Formula, Case, Functional, Remark, log10(kf/s⁻¹) at 200 °C, log10(kf/s⁻¹) at 300 °C, log10(kf/s⁻¹) at 400 °C
reaction MoH2Cp2* → MoH2(Cp)* + (Cp)* on Mo(321) precovered with 6.6 CO per nm², 1.67 nm² cell, harmonic transition-state theory on rev-vdW-DF2, "this method missed its lab check on clean surfaces' barriers; an adsorbate's ring lies on the surface, and has nearly left its metal; the barrier may be too high, as the path starts above the reactants' lowest state; may be too fast, as any rise to the separated fragments isn't counted", 7.6, 8.5, 9.2